Calculations on holes in SrAgScTe3 (P21/m) with HSE06 + spin-orbit coupling yield a Seebeck coefficient at 600 K (doping 1e+18 per cm³) of 508 μV/K, a Seebeck coefficient at 600 K (doping 1e+19 per cm³) of 315 μV/K, a Seebeck coefficient at 600 K (doping 1e+20 per cm³) of 153 μV/K and a Seebeck coefficient at 600 K (doping 1e+21 per cm³) of 51 μV/K. Calculations on Sn3BaTe4 (Cmmm) with r2SCAN + spin-orbit coupling (remark: The undoped crystal's own electrons and holes change the coefficient by 10 μV/K or more up to 10¹⁸ per cm³ at 600 K and up to 10¹⁹ at 900 K, and the second set's often at heavier doping and lower temperature too. Those values, of which some even have their sign reversed, hang on the gap, and on giving electrons and holes the same relaxation time. r2SCAN usually makes a gap too narrow. HSE06 gives these bands a gap of 0.41 eV) yield a undoped carriers of each sign (300 K) of 7e+15 per cm³, a undoped carriers of each sign (600 K) of 4e+17 per cm³ and a undoped carriers of each sign (900 K) of 3.6e+18 per cm³. With r2SCAN + spin-orbit coupling, we obtain for hole carriers in CaAs (P-62m) (remark: The undoped crystal's own electrons and holes change the coefficient by 10 μV/K or more up to 10¹⁹ per cm³ at 300 K, up to 10²⁰ at 600 K and up to 10²⁰ at 900 K, and the second set's often at heavier doping and lower temperature too. Those values, of which some even have their sign reversed, hang on the gap, and on giving electrons and holes the same relaxation time. r2SCAN can close a real gap. HSE06 gives these bands a gap of 0.27 eV) a highest power factor over relaxation time (300 K) of 3.6 ×10¹⁰ W/(m K² s), a highest power factor over relaxation time (600 K) of 13 ×10¹⁰ W/(m K² s) and a highest power factor over relaxation time (900 K) of 23 ×10¹⁰ W/(m K² s). Calculations on ZnYSbO (P4/nmm) (at 600 K) with r2SCAN meta-GGA yield a lattice thermal conductivity of 1.4 W/(m K), an isotopically pure lattice thermal conductivity of 1.4 W/(m K), a lattice thermal conductivity in 100 nm grains of 1.2 W/(m K), a lattice thermal diffusivity of 0.69 mm²/s, an isochoric heat capacity of 2.07 MJ/(m³ K) and a heat capacity weighted anharmonic linewidth percent of frequency of 7.7.